DFT results

(HF)2(HCl)2(H2S) model by B3LYP-D3(BJ) -> largest H-F stretch 4.32 pm
(HF)2(HCl)(NH2F) by B3LYP-D3(BJ) -> largest H-F stretch 7.38 pm
(HF)(H2S)(HOCl) model by B3LYP-D3(BJ) -> largest H-F stretch 2.92 pm